crystal	space group	case	theory	remark	result
RuRh	C2/m	-	PBE	-	DOS within ~0.2 eV of E_F 1.184 states/eV per atom; Fermi-surface average of v_F 4.973 10⁵ m/s
HfTi3VN5	Cm	-	LAK	-	DOS within ~0.2 eV of E_F 0.377 states/eV per atom
Ir2PtPdSi4	Pm	+1.6% biaxial strain parallel to (001)	optB86b-vdW	-	DOS within ~0.2 eV of E_F 0.169 states/eV per atom
NaSrTa2O6	Cmmm	+2% biaxial strain in (001), no Poisson relaxation	LAK	-	DOS within ~0.2 eV of E_F 0.188 states/eV per atom; strain energy E_s 9.644 meV per atom; mean in-plane stress σ_∥ (positive = tensile) 6.711 GPa
VGe2Sb	R3m	-	r2SCAN	-	DOS within ~0.2 eV of E_F 0.757 states/eV per atom; Fermi-surface average of v_F 2.472 10⁵ m/s
AuLi	P6_3/mmc	lattice fixed to that of AuSn	LDA	-	DOS within ~0.2 eV of E_F 0.283 states/eV per atom; Fermi-surface average of v_F 7.899 10⁵ m/s
Sr2TiNbO6	P4/mmm	-1% biaxial strain parallel to (001)	PBE	-	DOS within ~0.2 eV of E_F 0.199 states/eV per atom; strain energy E_s 3.221 meV per atom; mean in-plane stress σ_∥ (positive = tensile) -3.981 GPa
FePtNi2	Cmmm	-	WC	-	DOS within ~0.2 eV of E_F 1.029 states/eV per atom; Fermi-surface average of v_F 2.803 10⁵ m/s; DOS spin polarization near E_F -62.09 %; maximum site-projected spin moment 2.992 Bohr magnetons
Rh3Cu3Al2	R-3m	-	PBEsol	-	DOS within ~0.2 eV of E_F 0.722 states/eV per atom
Hf2SSe2Te	-	sheet, +0.8% biaxial strain in its plane	PBE	doubtful	DOS within ~0.2 eV of E_F 0.089 states/eV per atom
CTe3O	Cm	-	rev-vdW-DF2	-	DOS within ~0.2 eV of E_F 0.313 states/eV per atom
Si3CGe2	P3m1	-	PBE	-	DOS within ~0.2 eV of E_F 0.129 states/eV per atom